Q: What does MGGAC give for Cd substituting for Zn (14-fold site) in Pd4Zn2GaSn (space group P4/mmm) (1 in 8)?
A: The DOS near EF (about ±0.4 eV) is 0.342 states/eV per atom.

Q: What does HISS give for Rb₂KCoH₆(110) surface (space group Fm3̄m) (8.8 Å film)?
A: The theoretical min. direct gap is 3.746 eV.

Q: What does r2SCAN+D3(BJ)-ATM give for the (10-11) surface of Ca6Sn2O (space group P-3m1) (12.3 Å film)?
A: The work function φ is 3.1 eV.

Q: What does rVV10 give for Sb substituting for Te (site 6 of 7) in Mo3VSeTe7 (space group P3m1) (1 in 21) (remark: doubtful: the moment doesn't fit the electron count, so bands are partly filled on this k-mesh)?
A: The net μ_spin per cell is 2.91 μ_B and the maximum local spin moment is 0.950 μ_B.

Task: estimate the HSE result for a Si-on-Sb substitution (SiSb) in Ca₃NSb (space group P6₃/mmc) (1 in 6).
Answer: theoretical largest energy gap near the Fermi level 0.948 eV and theoretical gap between the highest occupied and lowest unoccupied levels 0.000 eV

Q: What does DFT-LDA give for ScMn₄P₂(001) surface (space group P4₂/mnm) (9.1 Å film) (remark: doubtful)?
A: The DOS near EF (about ±0.2 eV) is 0.865 states/eV per atom.

Task: estimate the GGA-PBEsol result for Co substituting for Ca in cubic CaSiO3 perovskite (space group Pm-3m) (25% Co).
Answer: net μ_spin per cell 3 μ_B

Q: What does HSE06+D3(BJ) give for an Ag-on-Se substitution (AgSe) in 2H β-gallium selenide (1 in 16)?
A: The theoretical gap between the highest occupied and lowest unoccupied levels is 0.000 eV.

Q: What does HSE12s give for a neutral Pt self-interstitial (Ptᵢ) in La₂Pt₃NiAl₄ (space group P4̄m2) (30-atom cell)?
A: The DOS near EF (about ±0.4 eV) is 0.534 states/eV per atom.

Q: What does GGA-PBEsol give for Zr₄Ir₃PtGa₂Al₂ (space group Imm2)?
A: The theoretical band gap is 0.0 eV.

Task: estimate the r2SCAN+D3(BJ) result for a neutral Na self-interstitial (Naᵢ) in KNaTeBr₆ (space group P312) (27-atom cell).
Answer: net μ_spin per cell 1 μ_B and maximum local spin moment 0.148 μ_B

Q: What does GGA-PBEsol give for a (110)-oriented film of lead hexafluorozirconate (PbZrF₆) (about 9 Å thick, with Cl for the outermost F)?
A: The EA is 3.6 eV.

Q: What does HSEsol give for FeCo₃Pd₂(112̄0) surface (space group P3m1) (6.5 Å film)?
A: The work function φ is 4.3 eV.

Q: What does BEEF-vdW give for a neutral Zn vacancy (VZn) (site 2 of 3) in PbCdZn₆Se₈ (space group P4̄2m) (32-atom cell, from the pure elements) (remark: doubtful: it includes the strain energy of another functional's geometry)?
A: The formation enthalpy is 1.3 eV.

Task: estimate the N12-SX result for a neutral Se interstitial in Sn3Ge3Se5Te (space group P3m1) (36-atom cell).
Answer: theoretical gap between the highest occupied and lowest unoccupied levels 0.072 eV

Q: What does GGA-PBEsol give for TiCoAgAl (space group P4mm)?
A: The DOS near EF (about ±0.2 eV) is 0.889 states/eV per atom, the average Fermi velocity is 2.481 10⁵ m/s, the Voigt–Reuss–Hill shear modulus is 55.46 GPa, the VRH Young's modulus is 147.6 GPa, the C11 is 195.5 GPa and the C12 is 118.3 GPa.